Calculated properties

InGa3N3As in Cm | GGA-PBEsol | mean distance from In to its 2 nearest neighbours: 2.206 Å | mean distance from Ga to its 2 nearest neighbours: 1.911 Å